- tetragonal TiZrSrBaO6 (space group #85): rigid-ion Morse (force field) (remark: doubtful) mean atomic volume 13 A^3/atom